Computed values

According to PBEsol, the zirconium gallium nitride Zr₃GaN [Cmcm] has a density of states within about 0.4 eV of the Fermi level of 0.604 states/eV per atom.
At the r2SCAN level, InCu [P63/mmc] shows a density of states within about 0.4 eV of the Fermi level of 0.417 states/eV per atom.